Computed values

1. Mg6SiGe2(001) surface [Immm, no. 71], 6.7 Å slab: r2SCAN (remark: doubtful: it includes the strain energy of another functional's geometry) surface energy 0.96 J/m²